Formula, System, Theory, Remark, Result
the reaction CCHCHCHC* + O* → CCHCHCC* + OH* on Ru(10-15), -, optB88-vdW//rev-vdW-DF2, not checked against measurements, "surface reaction energy ΔE, each adsorbate in its own cell 0.58 eV"
the reaction Al(CH3)ClF* → AlClF* + CH3* on Al-terminated Al3Ti(110), -, RPBE//rev-vdW-DF2, this method puts whole depositions too far uphill, "surface reaction energy ΔE, each adsorbate in its own cell 0.34 eV"
bare (100) face of TiN, "reaction MoOF4 → MoOF3* + F* at a full inhibitor layer of acetic acid (bound by AcOH → C2H3O2* + ½ H2; 5.6 per nm²), 1.78 nm² surface unit cell", optB88-vdW//r²SCAN+rVV10, "not checked against measurements; other bonds change too; the inhibitors move aside, over an unknown barrier", "reaction energy to the adsorbed products, relative to the separated reactants -1.04 eV"
amorphous Si3N4 surface with 4.3 NH2 nm⁻² and 4.3 NH nm⁻², "reaction C5H7O2* + H* → Hacac at a full inhibitor layer of acetylacetone (enol) (bound by Hacac + NH2* → C5H7O2* + NH3; 3.4 per nm²), 1.16 nm² surface unit cell", r²SCAN+rVV10, this method missed its lab check on layers' densities and losses; its edge-sharing tetrahedra may be unusually reactive; one patch of a glass that a learned potential made; the product isn't quite the equation's; the slab has a lower form, "E_rxn, separated final state 3.76 eV"
HCOOH* + Br* → HCOO* + HBr* on Mo(110) (5.3 Br/nm² precoverage), 1.12 nm² surface supercell, rev-vdW-DF2, "not checked against measurements; the layer rearranges into a higher form than its reference, and a lower one may exist", "surface reaction energy ΔE, each adsorbate in its own cell 0.95 eV"
reaction Al(CH3CH(CH3)O)(CH3)* → Al(CH3CH(CH3)O)* + CH3* on Al-terminated γ-TiAl(110), -, r²SCAN+rVV10//rev-vdW-DF2, this method puts whole depositions too far uphill; the slab's lower magnetic state isn't used, "surface reaction energy ΔE, each adsorbate in its own cell 0.98 eV"
the reaction Al(EtCp)Cl* → AlCl* + (EtCp)* on Al-terminated RuAl(100), -, r²SCAN+rVV10//rev-vdW-DF2, this method puts whole depositions too far uphill, "surface reaction energy ΔE, each adsorbate in its own cell 0.52 eV"
"hydroxylated α-Al2O3 substrate, (0001) face, bridging OH site density 15.3 nm⁻²", "reaction O-H* + O-InMe2* → (O)2InMe* + CH4 (later ligand exchange; following O-H* + InMe3 → O-InMe2* + CH4; the grafted In is bonded to one O and one OH of the surface), surface cell area 1.37 nm²", ωB97M-V//r²SCAN+rVV10, not checked against measurements, E_rxn to fully separated products -0.38 eV; reaction energy with products still adsorbed -0.59 eV; E_des (product) 0.21 eV
"SiO* + * → O* + Si* on Ir(211), with * a surface site", -, optB88-vdW//rev-vdW-DF2, not checked against measurements, "surface reaction energy ΔE, each adsorbate in its own cell 0.04 eV"
Mo(CO)3(ads) → Mo(CO)2(ads) + CO(ads) on Si-terminated t-MoSi2(112), -, optB88-vdW//rev-vdW-DF2, this method puts whole depositions too far uphill, "surface reaction energy ΔE, each adsorbate in its own cell 0.50 eV"
"hydroxylated monoclinic ZrO2(-111), with 4.5 bridging OH per nm²", "reaction O-H* + Hf(NMe2)4 → O-Hf(NMe2)3* + HNMe2 (Hf(NMe2)4 = tetrakis(dimethylamido)hafnium) at a full inhibitor layer of butanal (bound by butanal + H* → C4H9O*; 3.0 per nm²), less one molecule per cell,, 1.33 nm² cell", r²SCAN+rVV10, not checked against measurements; the separated products may be too high, net reaction energy with reactants and products at infinite separation -2.39 eV
reaction RhCp(CO)* → Rh(CO)* + (Cp)* on Rh(111), -, RPBE//rev-vdW-DF2, this method puts whole depositions too far uphill, "surface reaction energy ΔE, each adsorbate in its own cell -0.21 eV"
the reaction Rh(CH2CHCH2)(CO)2* + H* → Rh(CO)2* + CH3CHCH2* on Al/Rh-terminated RhAl(110), -, rev-vdW-DF2, this method puts whole depositions too far uphill, "surface reaction energy ΔE, each adsorbate in its own cell -0.18 eV"
the reaction CH3O* → HCHO* + H* on Si-terminated C54-TiSi2(111), -, r²SCAN+rVV10//rev-vdW-DF2, not checked against measurements, "surface reaction energy ΔE, each adsorbate in its own cell 0.40 eV"
SiClN(CH3)2* ⟶ N(CH3)2* + SiCl* dissociation on the mixed Ru/Si-terminated (110) facet of RuSi (CsCl type), -, optB88-vdW//rev-vdW-DF2, not checked against measurements, "surface reaction energy ΔE, each adsorbate in its own cell 0.96 eV"
amorphous SiOₓ with x = 1.5 (modelled as Si44O66), "reaction Si-Si + H2O → Si-OH + H-Si of one molecule with one Si-Si bond, lowest found in a search over such bonds", r²SCAN on r²SCAN+rVV10 geometries, the same calculation in r2SCAN+rVV10 missed its lab check on reaction energies; the glass is a bond-switching model, reaction energy relative to the gas-phase molecule and the pristine glass (negative = exothermic) -1.30 eV
amorphous HfO2 with 6.7×10¹⁴ OH/cm², "reaction OH* + ethanedithiol → C2H5S2* + H2O (ethanedithiol = 1,2-ethanedithiol), 1.19 nm² surface unit cell", ωB97M-V//r²SCAN+rVV10, not checked against measurements; one patch of a glass that a learned potential made; the product isn't quite the equation's, "reaction energy to the adsorbed products, relative to the separated reactants -0.56 eV; net reaction energy with reactants and products at infinite separation -0.25 eV"
"a-Si2N2O (NH2: 1.7 nm⁻², OH: 3.4 nm⁻², NH: 3.4 nm⁻²)", "reaction N-H* + Ge2H6 → N-GeH3* + GeH4, 1.18 nm² surface unit cell", optB88-vdW//r²SCAN+rVV10, not checked against measurements; its edge-sharing tetrahedra may be unusually reactive; one patch of a glass that a learned potential made; the slab has a lower form, "reaction energy to the adsorbed products, relative to the separated reactants -0.25 eV; net reaction energy with reactants and products at infinite separation 0.13 eV; byproduct desorption energy, E_des 0.38 eV"
clean InP(110), "reaction Zn (adatom) + In (top layer) → Zn (top layer) + In (adatom) (an adatom's exchange into the top layer), 1.47 nm² cell", HSE06-D3(BJ)//r²SCAN+rVV10, not checked against measurements, reaction energy (ΔE_rxn) -0.34 eV
bare α-MoO3(010), "ligand transfer O* + NbCl5 → O-NbCl4* + Cl*, which hands Cl to a top Mo atom (originally bonded to 6 O), 1.29 nm² cell", r²SCAN+rVV10, not checked against measurements; other bonds change too; the slab may be too thin, "reaction energy from the separated reactants to the product, at the best site found 0.30 eV"
amorphous SiO2 with 4.1×10¹⁴ OH/cm², "reaction [C5H12O2Si]H* + RuO4 → [C5H12O2Si]ORuO2(OH)* at a full inhibitor layer of trimethoxy(propyl)silane (bound by Si(nPr)(OMe)3 + H* → SiC5H13O2* + CH4O; 2.8 per nm²), 1.45 nm² surface unit cell", optB88-vdW//r²SCAN+rVV10, not checked against measurements; one patch of a glass that a learned potential made; the slab has a lower form, "reaction energy to the adsorbed products, relative to the separated reactants -0.97 eV"
splitting of chemisorbed CH2CC into adsorbed CHCC and a hydrogen adatom on Si-terminated NiSi2(111), -, RPBE//rev-vdW-DF2, not checked against measurements, "surface reaction energy ΔE, each adsorbate in its own cell 0.58 eV"
the reaction Al(CH3CH(CH2)CH3)2(iPr-amd)* → Al(CH3CH(CH2)CH3)(iPr-amd)* + CH3CH(CH2)CH3* on Al-terminated θ-CuAl2(001), "iPr-amd: N,N'-diisopropylacetamidinate", r²SCAN+rVV10//rev-vdW-DF2, this method puts whole depositions too far uphill, "surface reaction energy ΔE, each adsorbate in its own cell -0.52 eV"
splitting of adsorbed BO into boron and oxygen adatoms on the nickel-terminated (100) face of delta-phase Ni2Si (axes chosen so that b < a < c), -, optB88-vdW//rev-vdW-DF2, not checked against measurements, "surface reaction energy ΔE, each adsorbate in its own cell 1.41 eV"